clean (110) surface of molybdenum in comparison with amorphous SiO2 bearing 4.1 OH per square nanometer, initial uptake of bis(ethylbenzene)molybdenum after the inhibitor ethanol (100 Pa; a full layer wherever it stays), partial pressure of the precursor: 10 Pa by transition-state theory on optB88-vdW//r²SCAN+rVV10 (no better than guessing on published processes) (remark: r2SCAN+rVV10 missed its lab check on sticking probabilities; first steps on ideal surfaces, not a film's selectivity; one patch of a glass that a learned potential made; the limits are for a further step that takes 1 s or no time; the slab has a lower form; this approach missed its lab check on selectivity; uptake on Mo(110) is rough; uptake on SiO2 is rough) => lower bound on the base-10 logarithm of the uptake rate on Mo(110) relative to SiO2 at 150 °C -11.7, lower bound on the base-10 logarithm of the uptake rate on Mo(110) relative to SiO2 at 250 °C -8.6, lower bound on the base-10 logarithm of the uptake rate on Mo(110) relative to SiO2 at 350 °C -7.3, upper estimate of log10 of the uptake rate on Mo(110) relative to SiO2 at 150 °C -8.5, upper estimate of log10 of the uptake rate on Mo(110) relative to SiO2 at 250 °C -4.3, upper estimate of log10 of the uptake rate on Mo(110) relative to SiO2 at 350 °C -1.4